RbPaF$_6$ [Cmme, #67] / r2SCAN+rVV10 / electron effective mass: 8.60 mₑ
CuSc6Se3S2 [C2/m] / r²SCAN / optical absorption per unit volume of a small spherical particle in water between 400 and 700 nm: 27 μm²/μm³ / optical absorption per unit volume of a small spherical particle in water between 700 and 1350 nm: 9.1 μm²/μm³
MnCr$_3$P$_6$Te$_2$O$_{24}$ [P1, #1] / r2SCAN+U / electron effective mass along an axis tilted 12 degrees from [10−1]: 21 mₑ
Th4SiPTe2 [P2/m, No. 10] / r2SCAN+rVV10 / free-carrier plasma energy without interband screening: 3.28 eV / minimum unscreened ħω_p over polarizations: 2.04 eV / lowest bulk plasmon energy: 15.42 eV / solar absorptance at zero transmittance: 53 % / visible light transmittance of a 10 nm film: 54 % / spectral extent of optical hyperbolicity: 0.55 eV
Y$_5$InTe$_4$ [I4/m, #87] / r2SCAN+rVV10 / Y–In nearest-neighbor distance: 2.99 Å / Y–Te nearest-neighbor distance: 3.08 Å
Ti$_2$C [Pnma, #62] / r²SCAN / mean Bader charge on titanium atoms: 1.15 e / mean Bader charge on carbon atoms: -2.31 e
Rb$_2$Sr$_2$NpO$_6$ [C2/m, #12] / r²SCAN / absolute local spin moment on Np including SOC: 0.95 Bohr magnetons / spin contribution to the total magnetic moment with SOC: 0.95 μB per formula unit
ScZr$_2$InB [P4/mmm, #123] / r²SCAN / optical absorption per unit volume of a small spherical particle in water between 400 and 700 nm: 9.9 μm²/μm³ / optical absorption per unit volume of a small spherical particle in water between 700 and 1350 nm: 2.8 μm²/μm³
CaZnO$_2$ [P3$_1$21, #152] / r2SCAN shifted to the HSE06 gap / direct absorption edge (α = 1 μm⁻¹): 4.06 eV / computed absorption onset energy minus bandgap: 0.01 eV / direct absorption edge (α = 10 μm⁻¹): 4.65 eV / linear absorption coefficient (direct transitions, 589 nm): 0.00 per μm / ideal solar cell efficiency for a 0.5 μm thick absorber with direct absorption only: 0.0 %
Na3Pt4Ge4 [I-43m] / r²SCAN / Pt–Ge nearest-neighbor distance: 2.35 Å / Na–Ge nearest-neighbor distance: 3.13 Å
SrCa4Te5 [I4/mmm] / r2SCAN+rVV10 / computed E$_{gap}$: 1.91 eV
Ti$_2$InC [R-3m, #166] / r²SCAN / Re ε$_r$ at 633 nm wavelength: 6.2 / Im(ε) at 633 nm: 22